Computed values

Task: estimate the PBEsol result for the (11-20) surface of CdNiSe2 (space group R3m) (4.1 Å film) (remark: doubtful: it includes the strain energy of another functional's geometry).
Answer: surface formation energy 0.35 J m-2

Q: What does PBEsol give for the (11-20) surface of InScZnO4 (space group R3m) (6.8 Å film)?
A: The surface formation energy is 1.10 J m-2.

Q: What does PBE give for a (11-20) slab of NiFe intermetallic (space group P-6m2) (6.2 Å thin film) (remark: doubtful: it includes the strain energy of another functional's geometry)?
A: The surface formation energy is 2.45 J m-2.

Task: estimate the WC result for L12-ordered Fe3Pt(111) (4.2 Å thin film) (remark: doubtful: it includes the strain energy of another functional's geometry).
Answer: surface formation energy 2.22 J m-2

Q: What does LDA give for Al2NP(11-20) (space group P3m1) (3.5 Å thin film) (remark: doubtful: it includes the strain energy of another functional's geometry)?
A: The surface formation energy is 0.63 J m-2.

Q: What does MACE-MPA-0 (machine-learned potential) give for B2 LiHg(110) (4.6 Å thin film)?
A: The surface formation energy is 0.50 J m-2.

Q: What does LDA give for CdZnSb3I(010) (space group Cc) (15.0 Å thin film)?
A: The surface formation energy is 0.65 J m-2.

Task: estimate the PBEsol result for the (110) surface of RuCuAl2 (space group Cmme) (8.6 Å film).
Answer: surface formation energy 1.85 J m-2

Task: estimate the r2SCAN+rVV10 result for SnSiO4(010) (space group Cmmm) (13.0 Å thin film) (remark: doubtful: it includes the strain energy of another functional's geometry).
Answer: surface formation energy 1.69 J m-2

Task: estimate the PBEsol result for a (110) slab of InSb (indium(III) antimonide) (13.8 Å thin film).
Answer: surface formation energy 0.44 J m-2

Task: estimate the PBEsol result for a (110) slab of lithium vanadium fluoride (LiVF4) (space group I41/a) (6.9 Å thin film).
Answer: surface formation energy 0.39 J m-2

Task: estimate the PET-OMat-S (machine-learned potential) result for the (100) surface of D022 VNi3 (space group I4/mmm) (8.7 Å film).
Answer: surface formation energy 2.70 J m-2